| formula | space group | case | theory | remark | average electron effective mass [m_0] |
|---|---|---|---|---|---|
| C6H2B2F2Se4 | No. 2 | - | r2SCAN+D3(BJ)-ATM | doubtful | 1.17 |
| C17H15NS4 | P1 | - | PBEsol+D3(BJ) | - | 2.80 |
| C8H6Se2 | No. 14 | at 1 GPa | LDA | doubtful | 1.64 |
| GaB2N2As | Fmm2 | - | TASK | - | 0.36 |
| AgAu2AsS4 | Pmn21 | - | r2SCAN | - | 0.85 |
| C5FeO5 | C2/c | at 2 GPa | r2SCAN+D3(BJ) | doubtful: two programs disagree under rVV10 | 3.51 |
| cubic perovskite strontium metasilicate | - | -1% biaxial strain in the (001) plane | r2SCAN | - | 0.34 |
| TlMgSbBr6 | No. 162 | - | PBEsol | doubtful: it relaxed to a cell whose proportions differ from the given one's by over 8% | 0.72 |
| C4H9PO4S | No. 7 | - | r2SCAN+D3(BJ) | - | 3.05 |
| Li2ZnBr2I2 | P1 | - | PBEsol | - | 0.36 |
| BiTlF6 | No. 225 | +2.4% uniaxial strain along [001], other dimensions held | HLE17 | - | 0.51 |
| W2N3Cl3 | Pm | - | r2SCAN+rVV10 | doubtful | 1.47 |